Ba2PbO3 [Cm] was studied in DD-r²SCANH with spin-orbit coupling, where its excess of the smallest direct bandgap over the fundamental bandgap at the DD-r2SCANH level equals 0.24 eV.